Q: What does r2SCAN+rVV10 give for amorphous La62Hf38 oxide (remark: a learned potential made the glass)?
A: The specific heat capacity in the harmonic approximation at 500 K is 0.343 J/(g K) and the specific heat capacity in the harmonic approximation at 600 K is 0.351 J/(g K).

Task: estimate the r2SCAN+rVV10 result for amorphous La0.29Hf0.26Al0.24Zr0.21O1.583N0.101 (remark: a learned potential made the glass).
Answer: specific heat capacity in the harmonic approximation at 100 K 0.153 J/(g K), specific heat capacity in the harmonic approximation at 150 K 0.229 J/(g K), specific heat capacity in the harmonic approximation at 200 K 0.288 J/(g K), specific heat capacity in the harmonic approximation at 250 K 0.333 J/(g K), specific heat capacity in the harmonic approximation at 300 K 0.365 J/(g K) and specific heat capacity in the harmonic approximation at 400 K 0.406 J/(g K)

Task: estimate the r2SCAN+rVV10 result for amorphous Ge38As29Se33 (remark: a learned potential made the glass).
Answer: specific heat capacity in the harmonic approximation at 500 K 0.324 J/(g K) and specific heat capacity in the harmonic approximation at 600 K 0.326 J/(g K)

Task: estimate the r2SCAN+rVV10 result for amorphous Si0.45Y0.35B0.2O0.69N0.69 (remark: a learned potential made the glass).
Answer: specific heat capacity in the harmonic approximation at 100 K 0.198 J/(g K), specific heat capacity in the harmonic approximation at 150 K 0.313 J/(g K), specific heat capacity in the harmonic approximation at 200 K 0.410 J/(g K), specific heat capacity in the harmonic approximation at 250 K 0.491 J/(g K), specific heat capacity in the harmonic approximation at 300 K 0.557 J/(g K) and specific heat capacity in the harmonic approximation at 400 K 0.654 J/(g K)

Q: What does r2SCAN+rVV10 give for amorphous 31.2Ga2O3–25In2O3–43.8ZnO (mol%) (remark: a learned potential made the glass)?
A: The specific heat capacity in the harmonic approximation at 500 K is 0.507 J/(g K) and the specific heat capacity in the harmonic approximation at 600 K is 0.523 J/(g K).

Q: What does r2SCAN+rVV10 give for amorphous 41.9Al2O3–52.9SiO2–5.1Y2O3 (mol%) (remark: a learned potential made the glass)?
A: The specific heat capacity in the harmonic approximation at 100 K is 0.238 J/(g K), the specific heat capacity in the harmonic approximation at 150 K is 0.392 J/(g K), the specific heat capacity in the harmonic approximation at 200 K is 0.524 J/(g K), the specific heat capacity in the harmonic approximation at 250 K is 0.632 J/(g K), the specific heat capacity in the harmonic approximation at 300 K is 0.720 J/(g K) and the specific heat capacity in the harmonic approximation at 400 K is 0.847 J/(g K).

Task: estimate the r2SCAN+rVV10 result for amorphous Al0.58Zr0.42O0.734N0.651 (remark: a learned potential made the glass).
Answer: specific heat capacity in the harmonic approximation at 500 K 0.682 J/(g K) and specific heat capacity in the harmonic approximation at 600 K 0.712 J/(g K)

Task: estimate the r2SCAN+rVV10 result for amorphous Si47H29N18C6 (2.487 g/cm3) (remark: a learned potential made the glass).
Answer: specific heat capacity in the harmonic approximation at 100 K 0.259 J/(g K), specific heat capacity in the harmonic approximation at 150 K 0.431 J/(g K), specific heat capacity in the harmonic approximation at 200 K 0.581 J/(g K), specific heat capacity in the harmonic approximation at 250 K 0.708 J/(g K), specific heat capacity in the harmonic approximation at 300 K 0.812 J/(g K) and specific heat capacity in the harmonic approximation at 400 K 0.968 J/(g K)

Task: estimate the r2SCAN+rVV10 result for amorphous Si15Se85 (remark: a learned potential made the glass).
Answer: specific heat capacity in the harmonic approximation at 500 K 0.339 J/(g K) and specific heat capacity in the harmonic approximation at 600 K 0.342 J/(g K)

Q: What does r2SCAN+rVV10 give for amorphous Si62B26Li12 oxide (remark: a learned potential made the glass)?
A: The specific heat capacity in the harmonic approximation at 500 K is 1.07 J/(g K) and the specific heat capacity in the harmonic approximation at 600 K is 1.14 J/(g K).

Q: What does r2SCAN+rVV10 give for amorphous 94SiO2–6ZnO (mol%) (remark: a learned potential made the glass; the cells have voids)?
A: The specific heat capacity in the harmonic approximation at 500 K is 0.937 J/(g K) and the specific heat capacity in the harmonic approximation at 600 K is 1.00 J/(g K).

Q: What does r²SCAN give for amorphous Fe82P18 (remark: a learned potential made the glass; some cells are partly ordered)?
A: The specific heat capacity in the harmonic approximation at 100 K is 0.249 J/(g K), the specific heat capacity in the harmonic approximation at 150 K is 0.343 J/(g K), the specific heat capacity in the harmonic approximation at 200 K is 0.393 J/(g K), the specific heat capacity in the harmonic approximation at 250 K is 0.422 J/(g K), the specific heat capacity in the harmonic approximation at 300 K is 0.439 J/(g K) and the specific heat capacity in the harmonic approximation at 400 K is 0.458 J/(g K).